Ba2Y2Sn2O in I4/mmm was studied in MACE-MPA-0+D3(BJ) (machine-learned potential), where its wavenumber of the lowest-lying optical phonon at the Brillouin zone centre (negative if imaginary) equals 67.56 1/cm.

Hg5Mg2Te7 in R-3m was studied in PET-OMat-S (machine-learned potential), where its wavenumber of the lowest-lying optical phonon at the Brillouin zone centre (negative if imaginary) equals -56.91 1/cm.

Within PBEsol, Ag2NiSn in P4/nmm is found to have a wavenumber of the lowest-lying optical phonon at the Brillouin zone centre (negative if imaginary) of 75.24 1/cm.

Co4PtNi in P-6m2 was studied in PBEsol, where its wavenumber of the lowest-lying optical phonon at the Brillouin zone centre (negative if imaginary) equals 67.41 1/cm.